First-principles data

Sb2Se2Te (#166) (-1.5% uniaxial strain along [1-100], other dimensions held) was studied in PBE+D3(BJ), where its average nearest-neighbor distance equals 2.861 Å, its d_min(Te–first shell) equals 3.119 Å and its maximum distance from Te to its first-shell neighbors equals 3.123 Å.

Hf3Co3GeSi2 (#174) (on the lattice of Ti3Co3GeSi2) was studied in LDA, where its average nearest-neighbor distance equals 2.387 Å and its Hf-site bond length averaged over the 15 nearest neighbours equals 2.795 Å.

A two-dimensional structure of iron selenide (FeSe) (+1.5% biaxial strain in its plane) was studied in PBEsol (remark: doubtful), where its average nearest-neighbor distance equals 2.289 Å, its distance between the outermost atomic planes equals 2.724 Å, its d_min(Fe–first shell) equals 2.289 Å and its maximum distance from Fe to its first-shell neighbors equals 2.601 Å.

orthorhombic tridymite (silica) (#20) (+1% uniaxial strain along [100], other dimensions held) was studied in PBE, where its average nearest-neighbor distance equals 1.621 Å, its d_min(Si–first shell) equals 1.615 Å and its maximum distance from Si to its first-shell neighbors equals 1.627 Å.

Within PBE, HfZrGe2O8 (#82) (+1.6% biaxial strain in the (001) plane, other dimensions held) is found to have an average nearest-neighbor distance of 1.880 Å, a d_min(Hf–first shell) of 2.172 Å and a maximum distance from Hf to its first-shell neighbors of 2.297 Å.

C15 ScAl2 (+4.5% biaxial strain in the (001) plane, other dimensions held) was studied in PBEsol, where its average nearest-neighbor distance equals 2.863 Å, its d_min(Sc–first shell) equals 3.147 Å and its maximum distance from Sc to its first-shell neighbors equals 3.358 Å.

Within PBEsol, YIn5N6 (#10) (on the lattice of YSc5N6) is found to have an average nearest-neighbor distance of 2.246 Å and an In-site bond length averaged over the 6 nearest neighbours of 2.262 Å.

Within LDA, hafnium silicate (HfSiO4) (#119) (+1.5% biaxial strain in the (001) plane, other dimensions held) is found to have an average nearest-neighbor distance of 1.834 Å, a d_min(Si–first shell) of 1.742 Å and a maximum distance from Si to its first-shell neighbors of 1.892 Å.

Within PBE, scandium nitride (ScN) (#216) (on the lattice of InN) is found to have an average nearest-neighbor distance of 2.189 Å and a Sc-site bond length averaged over the 4 nearest neighbours of 2.189 Å.

Within PBE, wurtzite ZnO (P63mc) (+2.4% uniaxial strain along [0001], other dimensions held) is found to have an average nearest-neighbor distance of 2.018 Å, a d_min(O–first shell) of 2.018 Å and a maximum distance from O to its first-shell neighbors of 2.031 Å.

Within PBEsol, Ag4CuNiSn2 (#6) (-3.6% biaxial strain in the (010) plane, other dimensions held) is found to have an average nearest-neighbor distance of 2.710 Å, a d_min(Sn–first shell) of 2.690 Å and a maximum distance from Sn to its first-shell neighbors of 2.892 Å.

strontium titanate (SrTiO3) (#160) (+1.5% biaxial strain in the (11-20) plane) was studied in PBE (remark: doubtful: the cells may differ in a second way, such as a distortion that only some of them made, so their differences needn't come from the stated change), where its average nearest-neighbor distance equals 2.043 Å, its d_min(O–first shell) equals 1.874 Å, its maximum distance from O to its first-shell neighbors equals 2.144 Å and its strain perpendicular to the (11-20) plane equals -0.773 %.

Within PBE+D3(BJ), WNbS4 (P-6m2) (+1% biaxial strain in the (0001) plane, other dimensions held) is found to have an average nearest-neighbor distance of 2.442 Å, a d_min(Nb–first shell) of 2.456 Å and a maximum distance from Nb to its first-shell neighbors of 2.456 Å.

Within PBEsol, Mg5Cd2O7 (#166) (on the lattice of Mg5Zn2O7) is found to have an average nearest-neighbor distance of 2.082 Å and a Cd-site bond length averaged over the 6 nearest neighbours of 2.264 Å.

Within PBE, orthorhombic zinc germanium nitride (#33) (+2% biaxial strain in the (001) plane, other dimensions held) is found to have an average nearest-neighbor distance of 1.945 Å, a d_min(Zn–first shell) of 2.085 Å and a maximum distance from Zn to its first-shell neighbors of 2.116 Å.

Within PBEsol, Sr2H2ClBr (P4mm) (+2.25% shear strain between [110] and [001]) is found to have an average nearest-neighbor distance of 2.662 Å, a d_min(H–first shell) of 2.449 Å and a maximum distance from H to its first-shell neighbors of 2.489 Å.

Within PBE, ScGaO3 (#8) (on the lattice of InGaO3) is found to have an average nearest-neighbor distance of 1.976 Å and an average distance from the Sc site to the atoms in its nearest-neighbour shell of 2.100 Å.

Within PBEsol, 10H-silicon carbide (#156) (+3.6% biaxial strain in the (0001) plane, other dimensions held) is found to have an average nearest-neighbor distance of 1.906 Å, a d_min(C–first shell) of 1.903 Å and a maximum distance from C to its first-shell neighbors of 1.942 Å.

Within PBE, Lu3NiGa5 (P-62m) (+1% uniaxial strain along [0001], other dimensions held) is found to have an average nearest-neighbor distance of 2.691 Å, a d_min(Lu–first shell) of 2.771 Å and a maximum distance from Lu to its first-shell neighbors of 3.562 Å.

ordered Sn0.5Ge0.5Se2 (#10) (+3% biaxial strain in the (100) plane, other dimensions held) was studied in PBE+D3(BJ), where its average nearest-neighbor distance equals 2.657 Å, its d_min(Ge–first shell) equals 2.639 Å and its maximum distance from Ge to its first-shell neighbors equals 2.643 Å.

Within PBEsol, face-centered cubic rhodium (remark: doubtful) is found to have an average nearest-neighbor distance of 2.672 Å.

2H-gold (+1.8% shear strain between [1-100] and [0001]) was studied in PBE, where its average nearest-neighbor distance equals 2.912 Å, its d_min(Au–first shell) equals 2.912 Å and its maximum distance from Au to its first-shell neighbors equals 3.001 Å.

VW2N3 (#155) (+2.4% biaxial strain in the (0001) plane, other dimensions held) was studied in LDA, where its average nearest-neighbor distance equals 2.141 Å, its d_min(V–first shell) equals 2.134 Å and its maximum distance from V to its first-shell neighbors equals 2.148 Å.

CoCu (C2/m) (+2.25% shear strain between [001] and [010]) was studied in PBE, where its average nearest-neighbor distance equals 2.441 Å, its d_min(Cu–first shell) equals 2.458 Å and its maximum distance from Cu to its first-shell neighbors equals 2.645 Å.